Computed values

tetragonal In5Ta4Zn (P4/mmm)
functional: MACE-MPA-0 (machine-learned potential)
formation energy: 0.24 eV per atom